Computed values

DFT (PBE) gives TaMnCoAl [F-43m] a compression modulus of 213 GPa.

DFT (PBE) gives ZrSiC2 [P3m1] a mean atomic volume of 13 Å3/atom.

DFT (PBE) gives perovskite InCrO3 (remark: not the ground state) a calculated band gap Eg of 0.4 eV.

MACE-MPA-0 (machine-learned potential) predicts that tetragonal lanthanum dicarbide [I4/mmm, no. 139] (remark: without LO-TO splitting) has a highest-frequency Γ mode without LO–TO splitting of 1670 1/cm.

HSE06@PBE gives Zn2AsI [R3m] a calculated minimum direct energy gap of 1.216 eV.

DFT-LDA predicts that NiAs-type AlP [P63/mmc] has a mean atomic volume of 16 Å3/atom.

MACE-MPA-0 (machine-learned potential) predicts that Na2ZnSiO4 [Pc] (+2.4% biaxial strain in the (001) plane) has a total energy per atom referenced to zero strain of 4.049 meV/atom and an average in-plane stress (tensile positive) of 2.092 GPa.

MEAM (force field) predicts that MnCo3Ni [R3m, no. 160] has a C44 of 64.98 GPa, a ν_VRH of 0.321, a longitudinal acoustic velocity (polycrystalline average) of 5.796 km/s, a transverse sound velocity vt of the polycrystalline aggregate of 2.974 km/s and an elastic Debye temperature θD of 442.7 K.

TPSS gives a two-dimensional (2D) nanosheet of ScSbSe2Te (in-plane εxx = εyy = +1%) a total energy per atom referenced to zero strain of 1.184 meV/atom and an average in-plane stress (tensile positive) of 0.837 N/m.

PET-OMat-S (machine-learned potential) gives In3P2As [I-4m2] a mean atomic volume of 27 Å3/atom.

DFT (PBEsol) predicts that ordered Sn0.25Ge0.25Si0.5O2 [P1, no. 1] (under biaxial strain of -3% in the (001) plane) has a calculated band gap Eg of 3.3 eV.

DFT (PBEsol) predicts that PbTi2SiO8 [P3m1, no. 156] (3 GPa) has a CBM effective mass of 0.83 m_e.

DFT (PBEsol) predicts that In2AlP2Sb [P3m1, no. 156] (using the In2AlAs2Sb cell parameters) has a mean nearest-neighbour (NN) spacing of 2.562 Å and an average of the 4 shortest interatomic distances from the P site of 2.576 Å.

DFT (PBEsol) gives Ag3Cu3Sn2 [Pmm2] (-0.5% biaxial strain in the (100) plane) a length of lattice vector a of 4.515 Å, a cell parameter along the b axis of 5.772 Å, a length of lattice vector c of 4.932 Å, a calculated density of 9.709 g cm⁻³, a mean nearest-neighbour (NN) spacing of 2.729 Å and a shortest Sn–neighbor distance in the first coordination shell of 2.704 Å.

mBJ gives Zn2PbGeO6 [R3, no. 146] (remark: doubtful) a harmonic average of the effective mass of holes over crystal directions of 2.510 m_e.

GLLB-SC gives ordered W0.5Mo0.5Te2 [P-3m1, no. 164] (under biaxial strain of -0.8% in the (0001) plane) a harmonic average of the effective mass of holes over crystal directions of 0.564 m_e.